With PW91, we obtain for B1 LiCl (at 6 GPa) an average electron effective mass of 0.45 m0.

With MS2, we obtain for trigonal Ga2InP2As (#156) (at 4 GPa) a V/N of 22.0 Å³/atom.